The band of the rock of NH2 bonded to Si (the higher in wavenumber of 2 such; one mode per cell) at the reacting site after the step Ru(dmbd)(CO)3 → Ru(dmbd)(CO)2* + CO (dmbd = 2,3-dimethylbutadiene) on β-Si3N4(0001) with 6.0 NH2/nm² and 6.0 NH/nm² (slab model with a cell area of 1.5 nm²) was studied in r2SCAN+rVV10 (remark: not checked against measurements; the product may have lower forms; less sure, as it couples to atoms that were held), where its infrared intensity (per cell, field normal to the surface) equals 1.8 km/mol.
The band of the bend of CH bonded to two C and Ru (mixed with the bend of NH bonded to C and Ru; C-C stretch of CH bonded to two C and Ru; the 4th highest in wavenumber of 7 such; 3 modes per cell) at the reacting site after the step aniline → NHPh* + H* (aniline dissociates at a bond to H) on bare Ru(0001) (1.0 nm² cell) was studied in r2SCAN+rVV10 (remark: not checked against measurements; the product may have lower forms), where its infrared intensity (per cell, field normal to the surface) equals 0.9 km/mol.
The band of the O-H stretch of hydrogen-bonded OH bonded to Si (the highest in wavenumber of 3 such; one mode per cell) at the reacting site after the step O-H* + SiMe3(NC4H8) → O-SiMe2(NC4H8)* + CH4 on a-SiO2 (4.1 OH/nm²) (slab model with a cell area of 1.5 nm²) was studied in rev-vdW-DF2 (remark: not checked against measurements; one small patch, and a learned potential made the glass; the product may have lower forms), where its infrared intensity (per cell, field normal to the surface) equals 11 km/mol.
The band of the antisymmetric C-H stretch of CH3 bonded to Ga (2 modes per cell) at the reacting site after the step O-GaMe2* + H2O → O-GaMe(OH)* + CH4 (earlier: GaMe3 binds at O-H and loses Me as CH4) on a-InGaZnO4 (6.9 OH/nm²) (slab model with a cell area of 1.2 nm²) was studied in GGA-PBEsol (remark: not checked against measurements; one small patch, and a learned potential made the glass; the product may have lower forms; rough, from few k-points), where its infrared intensity (per cell, summed over both in-plane directions) equals 7.5 km/mol.